{"compound": "MgCu₂SiTe₄", "space_group": "Amm2, No. 38", "method": "r²SCAN", "formation energy per atom [eV/atom]": -0.26}